First-principles data

Q: What does r²SCAN give for MnFe3Al in P21/c?
A: The heat of formation is -0.09 eV per atom.